compound, space group, system, theory, remark, result
diamond cubic silicon, Fd3̄m, "Au_{Si}-Se_{Si} pair, M_tot = 2 μ_B at q = +1, M_tot = 1 μ_B at q = 0", r²SCAN, the spin is unsure, "offset ΔQ of the potential energy curve minima for charge states +1 and 0 2.39 amu^½ Å; largest atom displacement on changing charge state, +1/0 0.13 Å"
4H-SiC, P63mc, "N on C's site next to a vacancy of C, on the hexagonal site of C and the quasi-cubic site of C, net spin 0 μB at charge +1 and 1 μB at charge 0, in a metastable form at charge +1", DD-r²SCAN, -, "offset ΔQ of the potential energy curve minima for charge states +1 and 0 1.64 amu^½ Å; largest atom displacement on changing charge state, +1/0 0.22 Å"
C-type yttrium oxide, -, "Sb_{Y} defect, at the Y site with 6 O neighbors (average distance 2.28 Å), spin moment 1 μB in the -1 charge state and 0 μB in the -2 charge state", r²SCAN, one charge is never the lowest (negative U), "offset ΔQ of the potential energy curve minima for charge states -1 and -2 3.27 amu^½ Å; largest atom displacement on changing charge state, -1/-2 0.24 Å"
rutile titanium dioxide, -, "Mn_{Ti} defect, M_tot = 4 μ_B at q = +1, M_tot = 3 μ_B at q = 0", HISS, the same atoms are lower as another defect; depends on the cell's size, "offset ΔQ of the potential energy curve minima for charge states +1 and 0 2.82 amu^½ Å; largest atom displacement on changing charge state, +1/0 0.22 Å"
bixbyite In2O3, Ia-3, "Cd on In's site, on the In site with 6 O neighbours at a mean 2.19 Å, net spin 2 μB at charge +1 and 1 μB at charge 0", r²SCAN, the same atoms are lower as another defect, "offset ΔQ of the potential energy curve minima for charge states +1 and 0 1.07 amu^½ Å; largest atom displacement on changing charge state, +1/0 0.06 Å"
wurtzite aluminum nitride, P6₃mc, "C_{N}-v_{Al} pair, total magnetic moment 0 μB for q = 0 and 1 μB for q = -1, metastable configuration at q = 0", r²SCAN, one charge is never the lowest (negative U); the same atoms are lower as another defect; a lower electronic state was found, "offset ΔQ of the potential energy curve minima for charge states 0 and -1 0.69 amu^½ Å; largest atom displacement on changing charge state, 0/-1 0.06 Å"
quartz (silica), P3₂21, "C_{O}-Cuᵢ pair, total magnetic moment 1 μB for q = 0 and 0 μB for q = -1, metastable configuration at q = 0", r²SCAN, -, "offset ΔQ of the potential energy curve minima for charge states 0 and -1 9.39 amu^½ Å; largest atom displacement on changing charge state, 0/-1 0.99 Å"
cuprite cuprous oxide, -, "Hᵢ defect, total magnetic moment 1 μB for q = 0 and 0 μB for q = -1, metastable configuration at q = -1", HISS, -, "offset ΔQ of the potential energy curve minima for charge states 0 and -1 2.02 amu^½ Å; largest atom displacement on changing charge state, 0/-1 0.10 Å"